{"formula": "TiPtBa₂O₅", "sg": "Pmm2, No. 25", "xc": "HSE06", "magnetic moment [μB per atom]": 0.0}